{"compound": "hexagonal tungsten silicide (11-20)", "system": "5.3 Å slab", "experimental value": "WSi2 (I4/mmm): work function = 4.62 eV", "method": "optB88-vdW", "work function φ [eV]": 4.86}
{"compound": "Mo2W (0001)", "space_group": "No. 164", "system": "5.4 Å slab", "method": "r2SCAN+rVV10", "work function φ [eV]": 4.07}